Calculated properties

Task: estimate the r²SCAN result for Sc3VO [P4/mmm].
Answer: plasma frequency ω_p 1.38 eV, √⟨v_F²⟩ 1.68 ×10⁵ m/s, figure of merit ρ_0λ 49.0 ×10⁻¹⁶ Ω m², ω_p,min 1.36 eV, maximum plasma frequency 1.39 eV and ρ × λ (best axis) 46.3 ×10⁻¹⁶ Ω m²

Q: What does r²SCAN give for ordered Ba0.5Ca0.5AuZn [P-3m1, #164]?
A: The plasma frequency ω_p is 4.52 eV, the √⟨v_F²⟩ is 5.50 ×10⁵ m/s, the figure of merit ρ_0λ is 16.3 ×10⁻¹⁶ Ω m², the ω_p,min is 2.21 eV, the maximum plasma frequency is 5.31 eV and the ρ × λ (best axis) is 12.6 ×10⁻¹⁶ Ω m².

Task: estimate the r²SCAN result for O6Sr3Tc [P21/c, #14].
Answer: plasma frequency ω_p 0.61 eV, √⟨v_F²⟩ 1.03 ×10⁵ m/s, figure of merit ρ_0λ 160 ×10⁻¹⁶ Ω m², ω_p,min 0.48 eV, maximum plasma frequency 0.67 eV and ρ × λ (best axis) 142 ×10⁻¹⁶ Ω m²

Q: What does r²SCAN give for Ag2Zn [P-3m1, #164]?
A: The plasma frequency ω_p is 9.19 eV, the √⟨v_F²⟩ is 13.9 ×10⁵ m/s, the figure of merit ρ_0λ is 8.27 ×10⁻¹⁶ Ω m², the ω_p,min is 8.74 eV, the maximum plasma frequency is 9.41 eV and the ρ × λ (best axis) is 8.07 ×10⁻¹⁶ Ω m².